When AcNiF6 (C2/m) is calculated with r2SCAN+U, the Ni atomic magnetic moment μ(Ni) is 0.90 Bohr magnetons.

When SrPdBi (P-6m2) is calculated with r2SCAN+rVV10, the average QTAIM charge of Sr is 1.41 e, the average QTAIM charge of Pd is -0.80 e and the average QTAIM charge of Bi is -0.61 e.

We ran r2SCAN+rVV10 on C5H8N6O (P-1) and found that its ΔEf is -0.27 eV atom⁻¹.

We ran r²SCAN on Ag2InAsS4 (P1) and found that its number of electrons in occupied 4d states per Ag atom is 9.9, its occupied Ag 4d band center relative to the valence band maximum is -3.36 eV, its number of electrons in occupied 5s states per In atom is 1.0, its occupied In 5s band center relative to the valence band maximum is -6.63 eV, its number of electrons in occupied 5p states per In atom is 1.5 and its number of electrons in occupied 4s states per As atom is 1.8.

We ran r²SCAN on CaY3Al2 (Pmma) and found that its magnetic moment per atom is 0.00 Bohr magnetons per atom.

We ran r2SCAN+rVV10 on Ca2RhSb2 (C2/m) and found that its ρλ figure of merit along the worst transport axis is 38.1 ×10⁻¹⁶ Ω m².

When Zr2Pd2Bi (P4/mbm) is calculated with r²SCAN, the number of electrons in occupied 4d states per Zr atom is 2.9, the Zr 4d-band center vs. EF (occupied states) is -2.56 eV, the number of electrons in occupied 4d states per Pd atom is 9.2, the Pd 4d-band center vs. EF (occupied states) is -4.03 eV, the number of electrons in occupied 6s states per Bi atom is 1.7 and the Bi 6s-band center vs. EF (occupied states) is -11.75 eV.

We ran r2SCAN+rVV10 on RbGeSbTe3 (P2_1/m) and found that its ΔEf is -0.42 eV atom⁻¹.

When Sc2RuIn2 (I4/mmm) is calculated with r²SCAN, the minimum Sc–Ru interatomic distance is 2.75 Å and the minimum Sc–In interatomic distance is 3.22 Å.

When Ag3(PF6)Br2 (C2/m) is calculated with r²SCAN, the ΔEf is -1.79 eV atom⁻¹.

When La2CoZnBi (P4/mmm) is calculated with r2SCAN+rVV10, the ΔEf is -0.54 eV atom⁻¹.

We ran r²SCAN on KTl3(CO3)4 (R32) and found that its abs. cross section per particle volume (small sphere in water, 400–700 nm) is 8.9 μm²/μm³ and its abs. cross section per particle volume (small sphere in water, 700–1350 nm) is 10 μm²/μm³.